Calculations on BaFeBP2O9 (P-1) with r²SCAN+U yield a number of electrons in occupied 5p states per Ba atom of 6.0, a Ba 5p-band center vs. VBM (occupied states) of -10.73 eV, a number of electrons in occupied 3d states per Fe atom of 5.6, a Fe 3d-band center vs. VBM (occupied states) of -5.48 eV, a number of electrons in occupied 2p states per B atom of 1.1 and a B 2p-band center vs. VBM (occupied states) of -6.32 eV. With r²SCAN, we obtain for Ti4FeGe3 (I4/mcm) a number of electrons in occupied 3d states per Ti atom of 3.0, a titanium 3d band centre (filled states only, Fermi level at zero) of -1.68 eV, a number of electrons in occupied 3d states per Fe atom of 6.7, an iron 3d band centre (filled states only, Fermi level at zero) of -2.86 eV, a number of electrons in occupied 4s states per Ge atom of 1.4 and a germanium 4s band centre (filled states only, Fermi level at zero) of -9.37 eV. With r²SCAN, we obtain for MnNi2AuN (P4/mmm) a number of electrons in occupied 3d states per Mn atom of 5.4, a manganese 3d band centre (filled states only, Fermi level at zero) of -3.28 eV, a number of electrons in occupied 3d states per Ni atom of 8.8, a nickel 3d band centre (filled states only, Fermi level at zero) of -1.71 eV, a number of electrons in occupied 5d states per Au atom of 9.7 and a gold 5d band centre (filled states only, Fermi level at zero) of -4.97 eV. Calculations on Sc2PtCu2AuAl2 (P-4m2) with r²SCAN yield a number of electrons in occupied 5d states per Au atom of 9.5, a gold 5d band centre (filled states only, Fermi level at zero) of -5.67 eV, a number of electrons in occupied 3p states per Al atom of 2.7 and an aluminum 3p band centre (filled states only, Fermi level at zero) of -3.37 eV. Calculations on Zr3Mn2In (P4/mmm) with r²SCAN yield a number of electrons in occupied 4d states per Zr atom of 3.2, a zirconium 4d band centre (filled states only, Fermi level at zero) of -1.68 eV, a number of electrons in occupied 3d states per Mn atom of 5.5, a manganese 3d band centre (filled states only, Fermi level at zero) of -2.87 eV, a number of electrons in occupied 5s states per In atom of 1.1 and an indium 5s band centre (filled states only, Fermi level at zero) of -6.10 eV. Calculations on CdIn2I2Cl2 (C2/m) with r²SCAN+rVV10 yield a number of electrons in occupied 4d states per Cd atom of 10, a Cd 4d-band center vs. VBM (occupied states) of -8.14 eV, a number of electrons in occupied 5s states per In atom of 1.9, an In 5s-band center vs. VBM (occupied states) of -2.35 eV, a number of electrons in occupied 5p states per In atom of 0.9 and a number of electrons in occupied 5p states per I atom of 5.4. Calculations on HfZr2Pd2 (P4/mbm) with r²SCAN yield a number of electrons in occupied 5d states per Hf atom of 2.9, a hafnium 5d band centre (filled states only, Fermi level at zero) of -1.59 eV, a number of electrons in occupied 4d states per Zr atom of 3.0, a zirconium 4d band centre (filled states only, Fermi level at zero) of -2.13 eV, a number of electrons in occupied 4d states per Pd atom of 9.1 and a palladium 4d band centre (filled states only, Fermi level at zero) of -3.99 eV. With r²SCAN, we obtain for Hf4GeP (P4/mcc) a number of electrons in occupied 3p states per P atom of 3.6 and a phosphorus 3p band centre (filled states only, Fermi level at zero) of -4.87 eV. Calculations on InGaF4 (C2/m) with r²SCAN yield a number of electrons in occupied 5s states per In atom of 1.7, an In 5s-band center vs. VBM (occupied states) of -1.43 eV, a number of electrons in occupied 5p states per In atom of 0.5, an In 5p-band center vs. VBM (occupied states) of -3.73 eV, a number of electrons in occupied 4s states per Ga atom of 0.4 and a Ga 4s-band center vs. VBM (occupied states) of -8.17 eV. Calculations on Ni5Pt2Zn2 (P-1) with r²SCAN yield a number of electrons in occupied 3d states per Ni atom of 8.9, a nickel 3d band centre (filled states only, Fermi level at zero) of -1.92 eV, a number of electrons in occupied 5d states per Pt atom of 9.1, a platinum 5d band centre (filled states only, Fermi level at zero) of -3.85 eV, a number of electrons in occupied 3d states per Zn atom of 10 and a zinc 3d band centre (filled states only, Fermi level at zero) of -7.51 eV. With r²SCAN+rVV10, we obtain for Au3Bi4 (C2/m) a number of electrons in occupied 5d states per Au atom of 9.6, a gold 5d band centre (filled states only, Fermi level at zero) of -4.88 eV, a number of electrons in occupied 6s states per Bi atom of 1.9, a bismuth 6s band centre (filled states only, Fermi level at zero) of -10.98 eV, a number of electrons in occupied 6p states per Bi atom of 3.2 and a bismuth 6p band centre (filled states only, Fermi level at zero) of -2.93 eV. With r²SCAN, we obtain for La3CrWO6S3 (P63/m) a number of electrons in occupied 5d states per W atom of 3.0, a W 5d-band center vs. VBM (occupied states) of -5.59 eV, a number of electrons in occupied 2p states per O atom of 4.8, an O 2p-band center vs. VBM (occupied states) of -3.49 eV, a number of electrons in occupied 3p states per S atom of 4.6 and a S 3p-band center vs. VBM (occupied states) of -2.36 eV. With r²SCAN, we obtain for LiGdAu2 (P63/mmc) a number of electrons in occupied 5d states per Gd atom of 2.2, a gadolinium 5d band centre (filled states only, Fermi level at zero) of -2.68 eV, a number of electrons in occupied 4f states per Gd atom of 7.1, a gadolinium 4f band centre (filled states only, Fermi level at zero) of -5.74 eV, a number of electrons in occupied 5d states per Au atom of 9.6 and a gold 5d band centre (filled states only, Fermi level at zero) of -4.94 eV. Calculations on YIr3P2 (C2/m) with r²SCAN yield a number of electrons in occupied 4d states per Y atom of 2.2, an yttrium 4d band centre (filled states only, Fermi level at zero) of -3.63 eV, a number of electrons in occupied 5d states per Ir atom of 7.9, an iridium 5d band centre (filled states only, Fermi level at zero) of -3.73 eV, a number of electrons in occupied 3p states per P atom of 3.5 and a phosphorus 3p band centre (filled states only, Fermi level at zero) of -5.94 eV. With r²SCAN+rVV10, we obtain for NaNb2PS10 (C2/c) a number of electrons in occupied 4d states per Nb atom of 4.0, a number of electrons in occupied 3p states per P atom of 2.8, a number of electrons in occupied 3p states per S atom of 4.4 and a S 3p-band center vs. VBM (occupied states) of -3.59 eV. With r²SCAN, we obtain for La2Ni2In (P4/mbm) a number of electrons in occupied 5d states per La atom of 2.3, a lanthanum 5d band centre (filled states only, Fermi level at zero) of -2.11 eV, a number of electrons in occupied 4f states per La atom of 0.2, a lanthanum 4f band centre (filled states only, Fermi level at zero) of -1.37 eV, a number of electrons in occupied 3d states per Ni atom of 8.9 and a nickel 3d band centre (filled states only, Fermi level at zero) of -1.66 eV.